Simulation summary

Compound, Space group, Theory, Result
CaRhGe₃, I4mm, r2SCAN, permittivity at 633 nm (ε1) -7.9; permittivity at 633 nm (ε2) 11
Sr₂Pd₃Al₄Si, P4̄m2, r2SCAN, mean Bader charge (Sr) 1.37 e; mean Bader charge (Pd) -2.23 e; mean Bader charge (Al) 1.38 e; mean Bader charge (Si) -1.59 e
calcite-type strontium carbonate, -, r2SCAN, mean Bader charge (Sr) 1.70 e; mean Bader charge (C) 2.36 e; mean Bader charge (O) -1.35 e
Fe₅Co₃, Im3̄m, r2SCAN, plasma frequency 6.13 eV; rms Fermi velocity 8.61 ×10⁵ m/s; resistivity times mean free path 13.6 ×10⁻¹⁶ Ω m²; spin polarisation of current 95 %